[harmonic transition-state theory on RPBE//rev-vdW-DF2] BHBr2(a) → BHBr(a) + Br(a) on the Mo(321) facet: 200 °C forward rate constant, log10(k/s⁻¹) = 12.3, 300 °C forward rate constant, log10(k/s⁻¹) = 12.4, 400 °C forward rate constant, log10(k/s⁻¹) = 12.4, log10 of the backward rate constant in site⁻¹ s⁻¹ at 300 °C and unit coverages = 2.6, log10 of the reactive sticking coefficient at 300 °C = 0.0
[rev-vdW-DF2] HCl adsorbed on Co/Si-terminated CoSi(100) precovered with 16.2 Si per nm², 1.17 nm² cell (remark: the surface itself rearranges; the layer rearranges into a lower form than its reference; the layer is metastable): length of the Cl–H bond in the adsorbed state = 1.33 Å
[LAK on r²SCAN geometries] amorphous Ga-Zn oxide (Ga:Zn = 1:1), O atom (neighbours Ga at 1.84 Å (which has 4 O), Ga at 1.87 Å (3 O), Zn at 2.03 Å (4 O); 3.14 Å from the defect) at an O vacancy holding one H (charge 0; as H on metal; the missing O was bonded to 2 Ga and 1 Zn; nearest metals Ga at 1.9 Å, Ga at 1.9 Å, Zn at 2.0 Å, Ga at 3.6 Å and Ga at 3.6 Å) (remark: a learned potential made the glass; it may ionize in a larger cell; this form is never the stable one in HSE06): s contribution to the local spin moment in the PAW sphere = 0.010 electrons, spin-up minus spin-down p occupancy of the atom's PAW sphere = 0.066 electrons
[r²SCAN+rVV10] Hf(NMe2)4 adsorbed on Ru(0001), with a full layer of H in fcc hollows, molecular adsorption, coverage 0.99 nm⁻² (remark: partly dissociated, with a bond stretched by over 18%; a bond of the surface opens): surface preparation energy (distortion to the adsorption geometry) = 2.24 eV, deformation energy of the adsorbate = 3.43 eV, adsorbate-surface interaction energy E_int at the adsorbed geometry = -7.20 eV, non-local van der Waals contribution to the adsorption energy = -1.28 eV
[HSE] wurtzite ZnO in P6_3mc, No. 186, Ga_Zn-V_Zn associate, charge 0, spin 1/2, about C1 symmetry, nucleus: O with 4 Zn at 1.96 to 1.99 Å, 3.01 Å from the atom with the most spin, the lower in isotropic coupling's size of 2 such: site-projected net spin of p character (PAW sphere) = 0.029 electrons
[rev-vdW-DF2] Ni substituting for one Sc atom at a depth of 2.6 Å in Al/Sc-terminated Al3Sc(111) (remark: this method missed its lab check on pure metals): E_sub (Ni replacing Sc, vs. solid Sc and FM solid Ni) = 1.52 eV, segregation energy relative to the equivalent site 4.9 Å below the surface (negative if this site is favored) = -0.41 eV
[one-shot HSE06 on r²SCAN+rVV10 orbitals and geometries] free-standing (110) slab of polar orthorhombic (Pca21) HfO2 with 16 cation layers, bulk P ∥ c, clean slab (remark: not checked against measurements): surface energy per unit area (mean of both faces) = 1.67 J m⁻², energy with respect to the bulk monoclinic (P21/c) phase = 310.2 meV per cation, bulk energy of the parent phase with respect to monoclinic P21/c bulk = 71.9 meV per cation
[r²SCAN] bcc Mo(110) / about 7 Å of melt-quenched MoO2 / hcp Ru(0001) junction, mean of 3 small samples, listed from the bottom up, matched at 14:15 surface cells, strained by up to 1.4%, each crystal's close-packed rows turned from the last one's by 11° (remark: this method missed its lab check; a learned potential made the glass; the film has reacted with the leads): rigid-separation work at the weakest cleavage plane = 2.56 J m⁻², work of separation with relaxation, at the weakest rigid cut = 1.02 J m⁻²
[LAK + Landauer transport] the fcc Rh(111) / 4 atomic planes of bcc Mo(110) / fcc Rh(111) junction, listed from the bottom up, matched at 6:5:6 surface cells, strained by up to 3%, each crystal's close-packed rows turned from the last one's by 19° then 19°, the two leads twinned (remark: the same calculation in r2SCAN missed its lab check on sharp joins of pure metals; an idealized interface; a lower structure may exist): AR = 1.73 fΩ m², R̄ = 79.6 %, Landauer G/A = 0.4611 ×10¹⁵ S/m²
[LAK ΔSCF on r²SCAN geometries] amorphous In2O3, In atom (neighbours O at 2.08, 2.16, 2.21, 2.21, 2.23 and 2.27 Å; nearest metal In at 3.23 Å), defect-free, quenched sample 2 (remark: not checked against measurements; a learned potential made the glass): In 3d core-level binding energy shift relative to the In average in the defect-free film = -0.07 eV
[r²SCAN] α-Ti in P63/mmc, O migration by the interstitial mechanism, path: the lowest for long-range travel (remark: the same calculation in PBEsol missed its lab check): lowest eigenvalue of the saddle-point elastic dipole tensor relative to the orientation-averaged ground state (positive for lattice expansion) = 2.1 eV, intermediate principal value of the saddle-point elastic dipole tensor relative to the orientation-averaged ground state (positive = expansive) = 4.2 eV, highest principal value of the activation elastic dipole tensor (saddle point minus orientation-averaged ground state, positive for expansion) = 5.2 eV
[r²SCAN] wurtzite Al0.75Sc0.25N co-doped with Mg on 2.08% of cation sites and O on 2.08% of anion sites, cell relaxed to zero stress, single Al35Sc12MgN47O SQS, all units switched together via the layered hexagonal phase (remark: the same calculation in r2SCAN+rVV10 missed its lab check; real films switch at far lower fields): E_c (intrinsic, max. path slope, forward) = 18.0 MV/cm, E_c,int from the path's maximum slope, backward direction = 17.7 MV/cm
[transition-state theory on HSE06-D3(BJ)//r²SCAN+rVV10] amorphous SiO2 with a methylated surface, used as a model of SiOCH, having 2.8 Si-CH3 and 1.4 OH per square nanometer, reaction O-H* + AlCl3 → O-AlCl2* + HCl, 1.45 nm² supercell, gas pressure 10 Pa (remark: not checked against measurements; one patch of a glass that a learned potential made; the slab may have a lower form): E_a for desorption of the gaseous product (Arrhenius, 250 °C) = 0.45 eV, common logarithm of k_des in s⁻¹ for the volatile product at 250 °C = 11.3
[r²SCAN+rVV10] Ca-doped wurtzite ZnO with Ca on 8.33% of cation sites, (0001) film, +1% biaxial strain, one Zn44Ca4O48 SQS (remark: not checked against measurements): piezoelectric coupling coefficient k_t^2 = 16.1 %
[HSE] interstitial H near the interface of Si4O5N2 on Si(001), 5.5 Å into the Si from interface 1, bonded to 2 Si at charge +1, bonded to 1 Si at charge -1 (remark: one site in one model): total spin magnetization in charge state +1 = 0.00 μB, closest-neighbor bond length of the H atom, to Si, charge state +1 = 1.608 Å, IAO atomic charge of H for the defect in charge state +1 = -0.12 e
[r²SCAN+rVV10] polar orthorhombic (Pca21) ZrO2 with Si on 6.25% of the cation sites, ε_xx = ε_yy = +1% referred to the polar phase's (001) plane, this phase's own lowest-energy orientation, one SQS realization, Zr30Si2O64 (remark: the best-oriented polar phase is strongly distorted): volume/cation = 34.30 Å^3, average biaxial film stress σ_f (compressive negative) = 2.8 GPa
[PBE0-D3(BJ)//ωB97X-D3(BJ)] product complex for the gas-phase ligand-exchange reaction MoF6 + AlI3 → MoF5I + AlFI2, singlet spin state (remark: not checked against measurements): ΔH_298 with respect to the isolated reactants = -61.4 kJ mol⁻¹
[GGA-PBEsol] monoclinic (P21/c) ZrO2 with Sr on 3.12% of the cation sites and compensating vacancies on 1.56% of the O sites, clamped to the polar phase's (111) plane at +2% biaxial strain, in its own lowest orientation, one quasi-random Zr31SrO63 cell (remark: not checked against measurements): ΔE relative to the polar Pca2_1 film = -12.9 meV per formula unit
[LAK] NbNiSi in Pnma, r2SCAN structure, axes b < a < c: ⟨v_F⟩ = 2.54 ×10⁵ m/s
[scalar-relativistic PBE0] Ti–Hf pair (neutral atoms, isolated), ΔE = E_pair − ΣE_atom, lowest electronic state identified (remark: not checked against measurements): interaction energy at a separation of 0.7 Å = 619.9 eV, interaction energy at a separation of 0.8 Å = 359.9 eV, interaction energy at a separation of 0.9 Å = 212.5 eV
[GGA-PBEsol] β-Si3N4(0001) with 6.0 NH2/nm² and 6.0 NH/nm², band of the bend of NH bonded to two Si (the highest in wavenumber of 3 such; one mode per cell) at the reacting site after the step Mo(CO)6 → Mo(CO)5* + CO, supercell cross-section 1.5 nm² (remark: not checked against measurements; the product may have lower forms): infrared band strength per cell for out-of-plane polarisation = 11 km/mol
[transition-state theory on r²SCAN+rVV10] OH-terminated amorphous Al2O3 (7.2 OH nm⁻²), (tert-butyl)(dimethylamino)dimethylsilane adsorbed, 1.11 nm² supercell, gas pressure 10 Pa (remark: not checked against measurements; one patch of a glass that a learned potential made; the slab has a lower form): base-10 logarithm of the equilibrium fractional coverage of the intact adsorbate at 250 °C, without reactions = -5.3
[HSE06 on r²SCAN+rVV10 geometries] perovskite SrHfO3 with 1 Y and 1 Ta both substituting for Hf per 8 formula units, most stable configuration found, cell and ions fully relaxed, P-1 symmetry (remark: not checked against measurements): theoretical band gap = 4.92 eV
[PBEsol at r²SCAN's lattice] 4H-SiC, F_C-P_C associate, 4H polytype, charge +1, C1 symmetry, atom: the defect's F, with 1 Si as neighbours: largest wavenumber from the one-atom partial Hessian (rest of the lattice frozen) = 400 cm⁻¹